Calculated properties

Task: estimate the r2SCAN+U result for orthorhombic TlNb₃VCl₁₁ (Pnma).
Answer: hole density-of-states effective mass 7.5 m_0, VB effective density of states at 300 K 5.2e+20 per cm³ and energy separation to the next valence band of the same spin 0.00 eV

Task: estimate the r2SCAN+rVV10 result for monoclinic UBr₂Cl₂ (C2/m).
Answer: hole density-of-states effective mass 12 m_0, VB effective density of states at 300 K 1e+21 per cm³ and energy separation to the next valence band of the same spin 0.01 eV

Task: estimate the r2SCAN+rVV10 result for orthorhombic AuInS₂ (Pccm).
Answer: hole density-of-states effective mass 0.54 m_0, VB effective density of states at 300 K 1e+19 per cm³ and energy separation ΔE to the next valence band 0.81 eV

Task: estimate the r2SCAN+rVV10 result for orthorhombic SnGeTe₂ (Pnma).
Answer: hole density-of-states effective mass 1.7 m_0, VB effective density of states at 300 K 5.5e+19 per cm³ and energy separation ΔE to the next valence band 0.00 eV

Task: estimate the r2SCAN+rVV10 result for orthorhombic antimony(III) oxyfluoride (Pnma).
Answer: hole density-of-states effective mass 5.3 m_0, VB effective density of states at 300 K 3e+20 per cm³ and energy separation ΔE to the next valence band 0.16 eV

Task: estimate the r2SCAN+rVV10 result for monoclinic C₁₄H₄₂CdN₄O₁₆ (C2).
Answer: hole density-of-states effective mass 5.3 m_0, VB effective density of states at 300 K 3e+20 per cm³ and energy separation ΔE to the next valence band 0.14 eV

Q: What does r2SCAN+rVV10 give for orthorhombic GdSeBr (Pmmn)?
A: The hole density-of-states effective mass is 2.0 m_0, the VB effective density of states at 300 K is 7.1e+19 per cm³ and the energy separation to the next valence band of the same spin is 0.00 eV.

Q: What does r2SCAN+rVV10 give for BeBrF (P21/c)?
A: The hole density-of-states effective mass is 6.2 m_0, the VB effective density of states at 300 K is 3.9e+20 per cm³ and the energy separation ΔE to the next valence band is 0.03 eV.